DFT results

* a-InGaZnO4, O atom (bonded to 1 In, 1 Ga and 1 Zn; 3.03 Å from the defect) at an O vacancy (charge 0; the missing O was bonded to 1 In and 3 Zn; nearest metals Zn at 1.6 Å, Zn at 1.8 Å, In at 1.9 Å, Zn at 2.5 Å and Ga at 3.3 Å): HSE06 on r²SCAN geometries (remark: such values missed their lab check; a learned potential made the glass) quadrupole coupling C_Q of ¹⁷O 4.99 MHz